Computed values

With r²SCAN+rVV10, we obtain for the band of the rock of CH2 bonded to Al and C (mixed with the Al-O stretch of OH bonded to Al and Hf; bend of OH bonded to Al and Hf; the higher in wavenumber of 2 such; one mode per cell) at the reacting site after the step O-H* + AlEt3 → O-AlEt2* + C2H6 on hydroxylated monoclinic HfO2(-111), with 2.3 terminal OH and 2.3 bridging OH per nm² (1.3 nm² cell) (remark: the product may have lower forms) a share of the named motion in the band of 25 %. With CCSD(T)//ωB97X-D3(BJ), we obtain for the gas-phase dissociation GaMe(OSiMe3) → Ga(OSiMe3) + CH3 (remark: not checked against measurements) a bond dissociation energy at 0 K of 0.75 eV.